Simulation summary

crystal; space group; case; theory; remark; result
CdCs3Cl5; No. 140; lattice parameters set to Cs3ZnCl5 values; DFT-PBEsol; doubtful; hole effective mass (harmonic mean over directions) 2.401 mₑ
ordered InGa0.5Al0.5O3; No. 187; -; WC; -; hole effective mass (harmonic mean over directions) 1.782 mₑ
Y4CdAs4S; R3m; -; DFT-PBE; -; hole effective mass (harmonic mean over directions) 1.773 mₑ
Ga3CaSr2Si3H3; No. 146; -; DFT-PBE; -; hole effective mass (harmonic mean over directions) 0.434 mₑ
ordered PbHf0.5Ti0.5O3; No. 99; +1.6% (110) biaxial strain; DFT-PBEsol; -; "hole effective mass (harmonic mean over directions) 0.505 mₑ; strain energy 4.144 meV per atom; average in-plane stress (tensile positive) 3.250 GPa"
B6N5P; No. 8; +2.4% (001) biaxial strain, out-of-plane dimension fixed; DFT-PBE; -; "hole effective mass (harmonic mean over directions) 0.372 mₑ; strain energy 18.09 meV per atom; average in-plane stress (tensile positive) 17.02 GPa"
wurtzite MgTe; No. 186; +1.5% (0001) biaxial strain; DFT-PBE; -; "hole effective mass (harmonic mean over directions) 0.398 mₑ; strain energy 2.744 meV per atom; average in-plane stress (tensile positive) 0.861 GPa"
Si2CGe; No. 122; +2% (001) biaxial strain, out-of-plane dimension fixed; GFN1-xTB (tight binding); doubtful; hole effective mass (harmonic mean over directions) 0.609 mₑ
Ge2SnN4; Pm; -; DFT-PBEsol; doubtful; hole effective mass (harmonic mean over directions) 3.238 mₑ
Ga2AlP3; P63mc; -; PBEsol+D3(BJ); -; hole effective mass (harmonic mean over directions) 0.309 mₑ
ordered W0.5Mo0.5SSe; No. 6; +1% (001) biaxial strain; PBE+D3(BJ); -; "hole effective mass (harmonic mean over directions) 0.751 mₑ; strain energy 2.932 meV per atom; average in-plane stress (tensile positive) 2.479 GPa"
Bi2AuAgK4; No. 12; -0.5% (100) biaxial strain; PBE+D3(BJ); -; "hole effective mass (harmonic mean over directions) 1.382 mₑ; strain energy 0.155 meV per atom; average in-plane stress (tensile positive) -0.151 GPa"
ordered Ba0.5Ca0.5HfO3; No. 121; -; DFT-PBE; -; hole effective mass (harmonic mean over directions) 1.253 mₑ
ordered PbW0.5Mo0.5O4; No. 82; +3% (100) biaxial strain, out-of-plane dimension fixed; DFT-PBE; doubtful; hole effective mass (harmonic mean over directions) 1.706 mₑ
Ni3Rb2S4; No. 69; uniaxial strain ε = -2.25% along [010]; vdW-DF-cx; doubtful; hole effective mass (harmonic mean over directions) 2.083 mₑ
ZnAlInO4; No. 160; -; DFT-PBEsol; -; hole effective mass (harmonic mean over directions) 2.151 mₑ